Simulation summary

We ran PBE0 on LiPbSeI (space group R3m) and found that its calculated minimum vertical band gap is 3.095 eV.
We ran PBEsol on Cs₅CuO₂Te (space group P4/mmm) and found that its calculated minimum vertical band gap is 0.773 eV.
When SrCa₅P₃At₃ (space group Cm) (at a pressure of 6 GPa) is calculated with DD-r2SCANH, the calculated minimum vertical band gap is 2.880 eV.
When 1T-SnSe2 (space group P-3m1) (-1.5% biaxial strain in the (0001) plane) is calculated with evGW0@r2SCAN, the calculated minimum vertical band gap is 2.001 eV. In the lab, unstrained SnSe2 (CdI2 type, P-3m1) shows a smallest direct gap of 1.62 eV (single crystal, 300 K, forbidden direct transitions, optical absorption edge).
We ran HSE06 on In₂S₃ (space group C2/m) (under biaxial strain of +2% in the (001) plane) and found that its calculated minimum vertical band gap is 1.860 eV. Experimentally, unstrained In2S3 (β, I41/amd) has a smallest direct gap of 2.0 eV (300 K, optical).
We ran DSH on TaIrSi (space group F-43m) (-1.5% uniaxial strain along [111]) and found that its calculated minimum vertical band gap is 1.855 eV.
When Zn₅STe₄ (space group Imm2) is calculated with revPBE0, the calculated minimum vertical band gap is 2.652 eV.
When Ga₃P₂As (space group P6₃mc) is calculated with HSE06, the calculated minimum vertical band gap is 1.815 eV.
We ran HSEsol on RbK2P (space group Fm-3m) and found that its calculated minimum vertical band gap is 1.607 eV.
We ran GLLB-SC on chalcopyrite CuGaTe₂ (under uniaxial strain of +0.75% in the [001] direction) and found that its calculated minimum vertical band gap is 0.953 eV. Experimentally, CuGaTe2 (I-42d) has a band gap of 1.24 eV (300 K, p-type).
We ran HSE06 on TiSnSSe₃ (space group P3m1) (at a pressure of 1.5 GPa) and found that its calculated minimum vertical band gap is 0.968 eV.
When Mg₂AlGa₃O₈ (space group R-3m) is calculated with N12-SX, the calculated minimum vertical band gap is 5.698 eV.
When Al₂CO (space group P-4m2) (under biaxial strain of -2% in the (001) plane) is calculated with HSE06, the calculated minimum vertical band gap is 2.096 eV.
We ran LAK on Rb₂CaCl₂I₂ (space group I4/mmm) (at a pressure of 6 GPa) and found that its calculated minimum vertical band gap is 4.585 eV.
We ran HSE06 on SrPtO₃ (space group Imma) (under biaxial strain of +1% in the (100) plane) and found that its calculated minimum vertical band gap is 1.437 eV, its strain energy is 2.665 meV atom⁻¹ and its mean in-plane stress (negative in compression) is 3.415 GPa.
We ran LAK on KMg₄SbBi₂ (space group P4/mmm) and found that its calculated minimum vertical band gap is 1.007 eV.